Simulation summary

When SnSiP [Cmcm] is calculated with r²SCAN+rVV10, the stiffness matrix element C11 is 141 GPa, the stiffness matrix element C12 is 30.4 GPa, the stiffness matrix element C13 is 39.4 GPa, the stiffness matrix element C22 is 71.1 GPa, the stiffness matrix element C23 is 45.8 GPa and the stiffness matrix element C33 is 108 GPa.

We ran r²SCAN on Ca1 Cu2 La1 Si2 [P-3m1] and found that its stiffness matrix element C11 is 155 GPa, its stiffness matrix element C12 is 57.0 GPa, its stiffness matrix element C13 is 44.3 GPa, its stiffness matrix element C33 is 95.9 GPa, its stiffness matrix element C44 is 47.7 GPa and its stiffness matrix element C14 is -5.8 GPa.